Calculated properties

Q: What does PET-MAD-S 1.6 (machine-learned potential) give for CaScSiH in P-6m2?
A: The ΔE_f is -0.5 eV/atom.

Task: estimate the DFT (PBE) result for trigonal LuYO3 in P3m1.
Answer: ΔE_f -3.5 eV/atom

Task: estimate the rev-vdW-DF2 result for rhombohedral VTiC in R3m.
Answer: ΔE_f -0.6 eV/atom

Q: What does r2SCAN meta-GGA give for tetragonal MoCo2Al in P4/mmm?
A: The ΔE_f is -0.2 eV/atom.